First-principles data

Q: What does DFT (PBEsol) give for orthorhombic FeCoB2 (Pmn2_1) ([010] axis strained uniaxially by -3%)?
A: The unit-cell parameter a is 3.025 Å, the length of lattice vector b is 5.059 Å, the cell length c is 3.951 Å, the mass per unit volume is 7.493 g/cm^3, the average nearest-neighbor distance is 1.952 Å and the d_min(Fe–first shell) is 2.083 Å.

Q: What does DFT-LDA give for fluorite-type AuIn2?
A: The elastic stiffness coefficient c44 is 25.94 GPa, the ν (Hill average) is 0.377, the v_L (polycrystal) is 3.349 km s⁻¹, the aggregate shear-wave velocity V_S is 1.486 km s⁻¹ and the Θ_D (elastic) is 176.8 K.
In experiments on it, the Debye temperature is 187 K.